Ga8Al in I4/mmm by DFT (r2SCAN) => closest Al–Al contact distance 2.76 Å, closest Ga–Ga contact distance 2.76 Å
Ca2MnO3 in I4/mmm by r²SCAN+U => ΔHf -2.8 eV atom⁻¹
YIrZn11 in C2/m by DFT (r2SCAN) => colour parameter L* 80, a* 5, b* 4, chroma C* 6
Cs2TlGdF6 in Fm-3m by DFT (r2SCAN) => 300 K effective density of valence-band states NV 4.7e+19 per cm³, separation of the two highest valence bands in the VBM spin channel 1.36 eV, energy offset to the valence-band maximum of the other spin channel 0.14 eV
Sr2Pd6AlP in R-3m by DFT (r2SCAN) => ε1 at 633 nm 0.68, imaginary relative permittivity (2nk) at 633 nm 16
LaMg2Bi2 in Cmcm by r²SCAN+rVV10 => electric field gradient (EFG) Vzz at lanthanum nuclei 1.87 ×10²¹ V/m², La-site field-gradient asymmetry parameter 0.22, La quadrupolar coupling magnitude 9.31 MHz, highest La NQR frequency 1.98 MHz
CsTiS2 in Ama2 by r²SCAN+rVV10 shifted to the HSE06 gap => index of refraction along a at a wavelength of 589 nm 2.51, refractive index for 589 nm light polarised parallel to the b-axis 2.03, refractive index at 589 nm for light polarized along c 1.96
RbPdSe in C2/m by r²SCAN+rVV10 => dip position in the reflection spectrum 480 nm, reflectivity at the dip 12 %
TaVW3 in Cmcm by DFT (r2SCAN) (remark: metallic, and in good metals electrons carry most of the heat) => ratio of bulk to shear moduli (K/G) 2.92, longitudinal wave velocity 4.86 km/s, shear wave velocity 2.35 km/s, Debye sound velocity vD 2.65 km/s, Debye characteristic temperature 315 K, lower limit of lattice thermal conductivity 0.85 W m⁻¹ K⁻¹
Ti3Ga2Al in C2/c by DFT (r2SCAN) => electric field gradient (EFG) Vzz at gallium nuclei 5.66 ×10²¹ V/m², Ga-site field-gradient asymmetry parameter 0.56, Ga quadrupolar coupling magnitude 23.4 MHz, highest Ga NQR frequency 12.3 MHz, electric field gradient (EFG) Vzz at aluminum nuclei 2.15 ×10²¹ V/m², Al-site field-gradient asymmetry parameter 0.21
Ta2IrS6 in C2/m by r²SCAN+rVV10 => mean Bader basin volume V_Bader of Ir 15.1 Å3, mean Bader basin volume V_Bader of Ta 11.8 Å3, mean Bader basin volume V_Bader of S 23.0 Å3
WTeCl9 in P-1 by r²SCAN+U+rVV10 shifted to the HSE06 gap => long-wavelength refractive index 2.23, ε_inf 4.96, refractive index at 589 nm 2.44, Δn(λ → ∞) 0.117, Δn at 589 nm 0.162, E_onset (direct absorption, α = 1/μm) 1.41 eV
Nb3V3Pt2 in Pmm2 by DFT (r2SCAN) => ρ × λ (worst axis) 22.4 ×10⁻¹⁶ Ω m², spin polarization of the current -7 %
CeRhSi3 in I4mm by DFT (r2SCAN) => magnetization M 0.0 μB/atom
La3Th2UN6 in C2/m by DFT (r2SCAN) => magnetization M 0.0 μB/atom
Rb5SrNbAs4 in Cc by r²SCAN+rVV10 => energy above the convex hull 0.0 meV/atom, cohesive energy (E_coh) 3.04 eV atom⁻¹, theoretical density 3.85 g cm⁻³
Y6Ge2PS3 in C2/m by DFT (r2SCAN) => normalized first moment of the occupied P 3p projected density of states about EF -3.11 eV, occupation n_3p per S atom 4.7, normalized first moment of the occupied S 3p projected density of states about EF -4.81 eV
Na2ZnCl2F2 in C2/m by DFT (r2SCAN) => ΔHf -2.3 eV atom⁻¹
Ba3SrBi2S in Immm by r²SCAN+rVV10 => pressure derivative of the band gap -36.8 meV/GPa, computed band-gap deformation potential dE_g/d ln V 1.17 eV, computed logarithmic volume derivative of the minimum direct bandgap 1.19 eV, B 31.8 GPa
KNaHfS3 in C2/m by r²SCAN shifted to the HSE06 gap => long-wavelength refractive index 2.27, ε_inf 5.14, refractive index at 589 nm 2.41, Δn(λ → ∞) 0.101, Δn at 589 nm 0.142, Vd 12
Tl2HfI5Cl in I4mm by r²SCAN+rVV10 => electron DOS effective mass 1.3 m_0, conduction-band effective DOS at room temperature 3.7e+19 per cm³, CB1–CB2 separation 0.26 eV, mh* 0.75 m_0, hole density-of-states effective mass 2.3 m_0, 300 K effective density of valence-band states NV 8.6e+19 per cm³
Hf5Fe4Ru in P4/mmm by DFT (r2SCAN) => minimum Hf–Fe interatomic distance 2.72 Å, minimum Hf–Ru interatomic distance 2.78 Å
BaCa2Pt7B2 in R-3m by DFT (r2SCAN) => ΔHf -0.8 eV atom⁻¹
GdYCr2O8 in I-4m2 by r²SCAN+U => in-plane electron effective mass m*ab 22 m_0, electron effective mass along [001] 2.1 m_0
CsThSe2F in P2_1/m by r²SCAN + spin-orbit coupling => spin splitting ΔEVB 0.00 meV, valence-band linear Rashba/Dresselhaus spin-splitting coefficient 0.00 eV Å, spin-splitting energy ΔE (CB) 0.00 meV, spin-splitting strength α in the conduction band 0.00 eV Å
RbPbIBr2 in P4/mbm by r²SCAN+rVV10 => average Bader charge of Rb 0.88 e, average Bader charge of Pb 1.14 e, average Bader charge of I -0.64 e, average Bader charge of Br -0.69 e
PaPuBr6 in C2/m by r²SCAN+rVV10 => spin polarization of the current 100 %
V3Cr3Si2 in R32 by DFT (r2SCAN) => incompressibility 239 GPa
Mn15SnO24 in R-3 by r²SCAN+U => size of the spin moment per manganese atom with spin-orbit interaction included 3.46 Bohr magnetons, net spin magnetic moment including spin–orbit interaction 60.98 μB per formula unit
C8H10KNO6S in P-1 by r²SCAN+rVV10 shifted to the HSE06 gap => E_onset (direct absorption, α = 1/μm) 4.72 eV, computed absorption onset energy minus bandgap 0.07 eV, E_onset (direct absorption, α = 10/μm) 4.74 eV, optical absorption coefficient for vertical transitions at a wavelength of 589 nm 0.00 per μm, ideal solar cell efficiency for a 0.5 μm thick absorber with direct absorption only 0.0 %
C8H6BrCl3O in P-1 by r²SCAN+rVV10 => energy separation between the two highest valence bands 0.01 eV
C14H11NO2 in P-1 by r²SCAN+rVV10 => ratio of bulk to shear moduli (K/G) 2.12, longitudinal wave velocity 3.90 km/s, shear wave velocity 2.10 km/s, Debye sound velocity vD 2.34 km/s, Debye characteristic temperature 339 K, lower limit of lattice thermal conductivity 1.1 W m⁻¹ K⁻¹